We ran LAK ΔSCF on r2SCAN geometries on the metal atom (of those within 4 Å) whose 1s level changes most at an O vacancy (charge +2) in amorphous phase of In-Ga-Zn-O with 4:2:3 cation stoichiometry (remark: not checked against measurements; a learned potential made the glass; some sites aren't minima in HSE06; some sites include a lasting rearrangement of the glass) and found that its 1-sigma scatter of the Zn 2p core-electron binding energy shift (ΔCEBE) across 11 sites where the atom concerned is zinc is 0.39 eV.
When the nearest metal to an H on metal at an O vacancy holding one H (charge -1; with two electrons trapped on metals) in amorphous phase of In-Ga-Zn-O with 1:1:2 cation stoichiometry is calculated with LAK ΔSCF on r2SCAN geometries (remark: not checked against measurements; a learned potential made the glass; most sites may ionize in a larger cell; most sites include a lasting rearrangement of the glass; most sites are probably less stable than at charge +1), the 1-sigma scatter of the Zn 2p core-electron binding energy shift (ΔCEBE) across 7 sites where the atom concerned is zinc is 0.33 eV.
When the nearest metal to an H on metal at an O vacancy holding one H (charge -1; with two electrons trapped on metals) in a-InGaZnO4 (cooling rate 3 K/ps) is calculated with LAK ΔSCF on r2SCAN geometries (remark: not checked against measurements; a learned potential made the glass; some sites may ionize in a larger cell; most sites are probably less stable than at charge +1), the 1-sigma scatter of the Zn 2p core-electron binding energy shift (ΔCEBE) across 7 sites where the atom concerned is zinc is 0.25 eV.
We ran LAK ΔSCF on r2SCAN geometries on a metal with a share of the trapped electrons at an O vacancy holding one H (charge -1; with two electrons trapped on metals) in amorphous phase of In-Ga-Zn-O with 1:3:2 cation stoichiometry (remark: not checked against measurements; a learned potential made the glass; most sites may ionize in a larger cell; some sites include a lasting rearrangement of the glass; most sites are probably less stable than at charge +1) and found that its 1-sigma scatter of the Zn 2p core-electron binding energy shift (ΔCEBE) across 5 sites where the atom concerned is zinc is 0.51 eV.
When a random atom in amorphous phase of In-Ga-Zn-O with 4:1:1 cation stoichiometry (defect-free) is calculated with LAK ΔSCF on r2SCAN geometries (remark: not checked against measurements; a learned potential made the glass), the 1σ of the Zn 2p CLS (N = 8 sites) is 0.23 eV, the average Zn 2p binding energy shift of the 5 Zn atoms coordinated by 4 O, with respect to the Zn average in the defect-free film is 0.02 eV and the average Zn 2p binding energy shift of the 3 Zn atoms coordinated by 5 O, with respect to the Zn average in the defect-free film is -0.11 eV.
When the nearest metal to an H on metal at an O vacancy holding one H (charge +1) in amorphous In-Ga-Zn oxide (In:Ga:Zn = 3:1:2) is calculated with HSE06 ΔSCF on r2SCAN geometries (remark: not checked against measurements; a learned potential made the glass; some sites include a lasting rearrangement of the glass), the 1-sigma scatter of the Zn 2p core-electron binding energy shift (ΔCEBE) across 8 sites where the atom concerned is zinc is 0.19 eV.